First-principles data

Q: What does r²SCAN give for PdAu$_2$O$_4$ (space group #83)?
A: The theoretical energy gap is 0.39 eV.

Task: estimate the HSE06 result for beta-strontium dibromide (space group #225).
Answer: theoretical energy gap 5.39 eV

Task: estimate the HSE06 result for ThTe$_2$Br$_2$ (space group #12).
Answer: theoretical energy gap 0.79 eV

Q: What does HSE06 give for InTeI (space group R3m)?
A: The theoretical energy gap is 1.84 eV.

Task: estimate the r²SCAN result for CaMgN (space group #160).
Answer: theoretical energy gap 0.00 eV

Q: What does r2SCAN+rVV10 give for PbSe$_6$Br$_2$ (space group #12)?
A: The theoretical energy gap is 1.39 eV.

Q: What does r²SCAN give for Ca$_2$AuPb (space group #123)?
A: The theoretical energy gap is 0.00 eV.

Task: estimate the PBEsol result for MgIr$_4$ (space group #87).
Answer: theoretical energy gap 0.00 eV

Task: estimate the HSE06 result for Li$_2$TbTl (space group #225) (remark: 4f levels left out).
Answer: theoretical energy gap 0.00 eV

Task: estimate the r2SCAN+D4 result for AgCuI$_2$ (space group #115).
Answer: theoretical energy gap 1.40 eV

Q: What does r²SCAN give for NaCa$_3$SbO$_6$ (space group #5)?
A: The theoretical energy gap is 3.31 eV.

Q: What does GW (G0W0@r2SCAN) give for CaAlTaO$_5$ (space group #15)?
A: The theoretical energy gap is 6.37 eV.